Pd$_{2}$PtAu$_{2}$Ag (Amm2) / WC (remark: doubtful: it includes the strain energy of another functional's geometry) / energy of mixing from Pt3Au2Ag and Pd3Au2Ag in the Amm2 structure: -0.436 meV/atom